DFT results

We ran RPBE//rev-vdW-DF2 on CH2CCHCCH on the (111) surface of molybdenum (remark: the same calculation in rev-vdW-DF2 missed its lab check on binding energies) and found that its Gibbs free energy change on adsorption (harmonic) at 200 °C and 10 Pa is -2.19 eV, its Gibbs free energy change on adsorption (harmonic) at 300 °C and 10 Pa is -1.87 eV and its Gibbs free energy change on adsorption (harmonic) at 400 °C and 10 Pa is -1.54 eV.
When Al(N(CH3)2)Br2(ads) on gamma-TiAl(110) (Al-terminated) is calculated with RPBE//rev-vdW-DF2 (remark: the same calculation in rev-vdW-DF2 missed its lab check on binding energies), the Gibbs free energy change on adsorption (harmonic) at 200 °C and 10 Pa is 0.11 eV, the Gibbs free energy change on adsorption (harmonic) at 300 °C and 10 Pa is 0.40 eV and the Gibbs free energy change on adsorption (harmonic) at 400 °C and 10 Pa is 0.69 eV.
When MoCl4 adsorbed on the Si-terminated Mo3Si(110) surface is calculated with RPBE//rev-vdW-DF2 (remark: the same calculation in rev-vdW-DF2 missed its lab check on binding energies), the Gibbs free energy change on adsorption (harmonic) at 200 °C and 10 Pa is 0.03 eV, the Gibbs free energy change on adsorption (harmonic) at 300 °C and 10 Pa is 0.33 eV and the Gibbs free energy change on adsorption (harmonic) at 400 °C and 10 Pa is 0.62 eV.
When POF3 on the (0001) surface of cobalt is calculated with rev-vdW-DF2 (remark: this method missed its lab check on binding energies; some starts fell apart, so it may be short-lived), the Gibbs free energy change on adsorption (harmonic) at 200 °C and 10 Pa is 0.82 eV, the Gibbs free energy change on adsorption (harmonic) at 300 °C and 10 Pa is 1.04 eV and the Gibbs free energy change on adsorption (harmonic) at 400 °C and 10 Pa is 1.26 eV.